Computed values

[r²SCAN] orthorhombic BaNiAs2 [Cmcm]: enthalpy of formation = -0.81 eV atom⁻¹
[r²SCAN] orthorhombic TaNbCN [Pmma]: enthalpy of formation = -0.95 eV atom⁻¹
[r²SCAN] orthorhombic La2B3C [Imm2]: enthalpy of formation = -0.24 eV atom⁻¹
[r²SCAN+D3(BJ)] monoclinic TeSePtS6 [Cm]: enthalpy of formation = -0.07 eV atom⁻¹
[rSCAN] CaAuSi [P-6m2]: enthalpy of formation = -0.69 eV atom⁻¹
[GGA-PBEsol] monoclinic MgSnSiO5 [Cc]: enthalpy of formation = -2.40 eV atom⁻¹
[PET-OMat-S (machine-learned potential)] tetragonal Sc2SiSe [P4/mmm]: enthalpy of formation = -1.15 eV atom⁻¹
[r²SCAN] hexagonal VCrIr3Mn3 [P-6m2] (remark: doubtful: a missing or small moment may come from starting with too little spin, or none): enthalpy of formation = 0.03 eV atom⁻¹
[WC] YCu4Zn2 [I4/mmm] (remark: doubtful: it includes the strain energy of another functional's geometry): enthalpy of formation = -0.24 eV atom⁻¹
[GGA-PBEsol] Fr2CuAgTiSe4 [C222]: enthalpy of formation = -0.92 eV atom⁻¹
[GGA-PBEsol] tetragonal CaYPd2 [P4/mmm]: enthalpy of formation = -0.77 eV atom⁻¹
[PBEsol+D3(BJ)] trigonal Zn6S5Se [P3m1] (remark: doubtful: it includes the strain energy of another functional's geometry): enthalpy of formation = -0.82 eV atom⁻¹
[r²SCAN] CrB2 [R-3m]: enthalpy of formation = -0.34 eV atom⁻¹; vs experiment: CrB2 (C32, hexagonal, P6/mmm): formation enthalpy = -31 kcal/mol
[r²SCAN] tetragonal KInS2 [I-4m2]: enthalpy of formation = -1.13 eV atom⁻¹
[GGA-PBEsol] orthorhombic Cd3Mg2STe4 [Imm2]: enthalpy of formation = -0.59 eV atom⁻¹
[r²SCAN] hexagonal ZnSe [P6_222] (remark: doubtful: it includes the strain energy of another functional's geometry): enthalpy of formation = -0.68 eV atom⁻¹; vs experiment: ZnSe (F-43m): formation enthalpy = -163 kJ/mol (298 K)
[r²SCAN] Co4Ni6CuAg [I4/mmm]: enthalpy of formation = 0.07 eV atom⁻¹
[vdW-DF3-opt2] trigonal TiMoSi3C5 [P3m1]: enthalpy of formation = 0.02 eV atom⁻¹
[RPA@PBEsol] VFeCoSi [F-43m] (remark: doubtful: it includes the strain energy of another functional's geometry): enthalpy of formation = -0.37 eV atom⁻¹
[DFT-LDA] trigonal ZrNi2P2 [P-3m1]: enthalpy of formation = -1.02 eV atom⁻¹
[SevenNet-l3i5 (machine-learned potential)] orthorhombic CuHg2BSe2S2 [Pmn2_1]: enthalpy of formation = -0.19 eV atom⁻¹
[GGA-PBEsol] Na2AuCoO4 [Pm]: enthalpy of formation = -1.00 eV atom⁻¹
[r²SCAN] hexagonal Pd3Pt3GeSi2 [P-6]: enthalpy of formation = -0.67 eV atom⁻¹
[MACE-MPA-0 (machine-learned potential)] CaZrGe2O7 [C2]: enthalpy of formation = -2.61 eV atom⁻¹